Computed values

r2SCAN predicts that an O atom (bonded to 2 In and 2 Zn at 2.00 to 2.18 Å) in amorphous InGaZnO4 (defect-free, quenched sample 7) (remark: such values missed their lab check; a learned potential made the glass; the sign means little, as η is near 1) has a ¹⁷O quadrupolar coupling constant C_Q of 3.49 MHz and an EFG asymmetry parameter η of 0.90.

r2SCAN+rVV10 predicts that a C atom (bonded to 2 C and N) of intact adsorbed aniline on pristine p(2×2)-reconstructed Ge(100) with buckled dimers (coverage 0.78 per nm²) has a d_C-C of 1.39 Å, a r(C-N) of 1.44 Å and a height along the surface normal, measured from the adsorbate-free slab's topmost heavy atom of 1.6 Å.

ωB97M-V//ωB97X-D3(BJ) gives gaseous Ru(NMe2)2 (name: bis(dimethylamido)ruthenium) (remark: a ground state's spin is unsure) a Ru 5s contribution to the orbital occupied by the extra electron at the optimized anion geometry of 52 %, a Ru 4d contribution to the orbital occupied by the extra electron at the optimized anion geometry of 42 % and an rms radius of the anion orbital holding the extra electron after geometry relaxation of 1.9 Å.

rev-vdW-DF2 predicts that an ordered monolayer of the phosphonic acid C8H19O3P (R-PO(OH)2 → RPO3H* + H*, R = octyl, H* on a surface anion) on bare monoclinic ZrO2(-111) (4.51 molecules per nm², 2 per cell) (remark: this kind of calculation missed its lab check; a proton has passed between the heads, so the equation gives their average form) has a coating thickness t (highest atom of the surface before coating to highest atom of the monolayer, H ignored) of 12.1 Å.

ωB97M-V//ωB97X-D3(BJ) gives SiOBr2⁻(g) → SiOBr(g) + Br⁻(g) (remark: not checked against measurements) a dissociation energy at 0 K of 2.20 eV.

r2SCAN+rVV10 gives the reaction [C4H9S]* + Ru(EtCp)(dmpd) → dmpd* + [C4H9S]Ru(EtCp) (Ru(EtCp)(dmpd) = (2,4-dimethylpentadienyl)(ethylcyclopentadienyl)ruthenium) at a full inhibitor layer of butanethiol (bound by BuSH → C4H9S* + ½ H2; 5.6 per nm²), less one molecule per cell, on clean TiN(100) surface (1.78 nm² cell) (remark: not checked against measurements; from a constrained structure, not a true saddle; its electronic state is in doubt; the reference layer relaxed to a lower form) an activation barrier relative to the adsorbed state of 5.78 eV.

RPBE//rev-vdW-DF2 gives the reaction Me-amd* + NH3* → HMe-amd* + NH2* on Rh(111) (HMe-amd: N,N'-dimethylacetamidine, Me-amd: N,N'-dimethylacetamidinate) an activation energy Ea (reference: reactants adsorbed separately) of 1.14 eV.

transition-state theory on r2SCAN+rVV10 (no better than guessing on published processes) gives the initial uptake of bis(ethylcyclopentadienyl)ruthenium after the inhibitor butanal (100 Pa; a full layer wherever it stays) on bare W(110) surface versus a methylated amorphous SiO2 surface used to model SiOCH, with 2.8 Si-CH3 and 1.4 OH per nm² (precursor at 10 Pa) (remark: this method missed its lab check on sticking probabilities; first steps on ideal surfaces, not a film's selectivity; one patch of a glass that a learned potential made; the limits are for a further step that takes 1 s or no time; the slab may have a lower form; this approach missed its lab check on selectivity; uptake on SiOCH may be too high; uptake on W(110) may be too high) a lower limit of log10 r_uptake(W(110)) − log10 r_uptake(SiOCH) at 150 °C of -1.7 and an upper end of the range of log10(rate on W(110) / rate on SiOCH) for uptake at 150 °C of 2.2.

PBEsol on rescaled r2SCAN geometries predicts that a free-standing (110) nanofilm (thickness 1.84 nm) of copper dialuminide in I4/mcm (17 atomic layers, both faces Al-terminated and cut 1.35 Å above the next Al layer, with 4.9 N atoms/nm² adsorbed in an ordered layer on the top face, 300 K, current along [001]) (remark: not checked against measurements) has a width-normalised Sharvin conductance GSh/W of 13.7 G₀/nm, an area-specific ballistic conductance G_bal/A of 0.577 ×10¹⁵ S/m², a per-area ballistic conductance ratio (G/A)/(G/A)_bulk of 0.505, a conductivity ratio σ/σ_bulk assuming equal, constant relaxation times of 0.314 and a ballistic conductance ratio G/G_clean (same crystallographic direction) of 0.664.

PBE0-D3(BJ) on r2SCAN+rVV10 geometries predicts that the reaction Si-C + HF → Si-F + H-C of one molecule with one Si-C bond in organosilicate glass (SiCOH) with CH2 as a quarter of its bridges (modelled as Si32C16O48H32) (at one 1.87 Å bond picked for a low product, with the attacked Si bonded to 2 O and 2 C, and the leaving C to 2 H and 2 Si at angles of 107°, 111° and 116° to the bond) (remark: the same calculation in r2SCAN+rVV10 missed its lab check on reaction energies; the glass is a bond-switching model) has a reaction energy relative to the gas-phase molecule and the pristine glass (negative = exothermic) of -1.61 eV.

LC-ωPBE-D3(BJ)/SMD//B3LYP-D4 predicts that the aqueous cleavage of the Si-H bond of Si(SiH3)(PH2)(OH)-H (a cluster model of silicon with phosphorus) by water (3 further explicit waters, in pure water, associative path) (remark: this method missed its lab check) has a Gibbs free energy of the reactant complex relative to the separated reactants at 25 °C of 11.4 kJ mol⁻¹, a relative Gibbs energy of the intermediate adduct (25 °C, separated reactants taken as zero) of 84.7 kJ mol⁻¹, a ΔG(TS2, Si–H cleavage + H transfer) vs. separated reactants at 25 °C of 99.2 kJ mol⁻¹ and a product-complex free energy at 25 °C, referenced to the free reactants of -61.4 kJ mol⁻¹.

CCSD(T)//ωB97X-D3(BJ) predicts that the gas-phase dissociative electron attachment e⁻ + (CH2SiH2)3 → C3H11Si3 (SMILES [CH]1[SiH2]C[SiH2]C[SiH2]1) + H⁻ (parent molecule: 1,3,5-trisilacyclohexane) (remark: not checked against measurements) has a 0 K thermochemical threshold energy of 3.48 eV.

HSE06 ΔSCF on r2SCAN+rVV10 geometries gives an F atom (in F2N; bonded to N; one of 2 alike) of reacted NF3 (split into F2N (on Si) and F (on Si)) on Si(111) surface with each outermost Si atom capped by one H atom (coverage 0.87 per nm²) (remark: not checked against measurements; other products may be lower; less sure, as electrons probably drifted into a level that the hole pulls down) a ΔBE(F 1s) vs. F bonded to N in NF3(g) of -4.35 eV.

r2SCAN+rVV10//rev-vdW-DF2 gives N(CH3)2 adsorbed on Mo(321) (1.11 nm² cell) a coverage-dependent average formation energy per adsorbate, θ = 0.9 nm⁻², relative to CH4, NH3 and H2 in the gas phase of 0.10 eV, a coverage-dependent average formation energy per adsorbate, θ = 1.8 nm⁻², relative to CH4, NH3 and H2 in the gas phase of 0.08 eV, a coverage-dependent average formation energy per adsorbate, θ = 2.7 nm⁻², relative to CH4, NH3 and H2 in the gas phase of 0.06 eV, a coverage-dependent average formation energy per adsorbate, θ = 3.6 nm⁻², relative to CH4, NH3 and H2 in the gas phase of 0.17 eV, a coverage-dependent average formation energy per adsorbate, θ = 4.5 nm⁻², relative to CH4, NH3 and H2 in the gas phase of 0.40 eV and a coverage-dependent average formation energy per adsorbate, θ = 5.4 nm⁻², relative to CH4, NH3 and H2 in the gas phase of 0.73 eV.

HISS gives an antimony atom occupying a nitrogen lattice site (Sb_{N}) in beta-silicon nitride in P63/m (on the N site with 3 Si neighbours at a mean 1.74 Å, net spin 0 μB at charge +4 and 1 μB at charge +3) (remark: it has rearranged away from the named sites; an unsure charge correction; this method missed its lab check) an E(4+/3+) - E_VBM of 0.42 eV and an E_CBM - E(4+/3+) of 6.20 eV.

optB88-vdW//rev-vdW-DF2 gives Ru(cyclo[C(CH(CH3)2)CHCHC(CH2)CHCH])(chd) adsorbed on Ru(0001) (chd: 1,3-cyclohexadiene) (remark: the same calculation in rev-vdW-DF2 missed its lab check) a formation energy relative to Ru(s), CH4(g) and H2(g) of 12.01 eV.